We ran r²SCAN on the InAg₃Mg₂La₃ (013) surface (Amm2) and found that its surface energy γ is 0.91 J m⁻².